{"compound": "Pd3Si", "space_group": "Pnma", "system": "on the r2SCAN structure", "method": "RPA", "atomization energy per atom [eV per atom]": 4.37}
{"compound": "Ti₁₀SrBa₉O₃₀", "space_group": "P4, No. 75", "method": "r²SCAN+rVV10", "atomization energy per atom [eV per atom]": 6.62}
{"compound": "Tl2Hg3S4", "space_group": "C2/c", "method": "r²SCAN+rVV10", "atomization energy per atom [eV per atom]": 2.45}
{"compound": "TiEuO₃", "space_group": "Pm3̄m, No. 221", "method": "r²SCAN+rVV10", "atomization energy per atom [eV per atom]": 6.70}
{"compound": "2H-WSe₂", "space_group": "P6₃/mmc, No. 194", "method": "r²SCAN", "atomization energy per atom [eV per atom]": 4.95, "measured": "cohesive energy = 5.13 eV per atom (heats of formation)"}
{"compound": "wurtzite GaN", "space_group": "P63mc", "method": "r²SCAN+rVV10", "atomization energy per atom [eV per atom]": 4.63, "measured": "cohesive energy = 4.48 eV per atom (printed per chemical bond, four bonds per atom pair)"}
{"compound": "monoclinic NaSbS₂", "method": "r²SCAN", "atomization energy per atom [eV per atom]": 3.19}
{"compound": "sillenite TiBi₁₂O₂₀", "method": "r²SCAN", "atomization energy per atom [eV per atom]": 4.18}
{"compound": "CdNa₂Ge₂S₆", "space_group": "Cc, No. 9", "method": "r²SCAN", "atomization energy per atom [eV per atom]": 3.41}
{"compound": "PdMn", "space_group": "Pm3̄m, No. 221", "method": "r²SCAN", "atomization energy per atom [eV per atom]": 4.21}
{"compound": "Bi₂Sr₂O₅", "space_group": "Pnma, No. 62", "method": "r²SCAN+rVV10", "atomization energy per atom [eV per atom]": 4.76}
{"compound": "CuLaOS", "space_group": "P4/nmm, No. 129", "method": "r²SCAN+rVV10", "atomization energy per atom [eV per atom]": 5.87}
{"compound": "ilmenite BiNaO₃", "method": "r²SCAN", "atomization energy per atom [eV per atom]": 3.63}
{"compound": "SrN₂O₆", "space_group": "Pa3̄, No. 205", "method": "r²SCAN+rVV10", "atomization energy per atom [eV per atom]": 4.41}
{"compound": "Mn5Si3-type Zr₅Si₃", "system": "on the r2SCAN structure", "method": "RPA", "atomization energy per atom [eV per atom]": 6.22}
{"compound": "rocksalt LiBr", "space_group": "Fm3̄m, No. 225", "method": "r²SCAN", "atomization energy per atom [eV per atom]": 3.19, "measured": "cohesive energy = 149 kcal/mol"}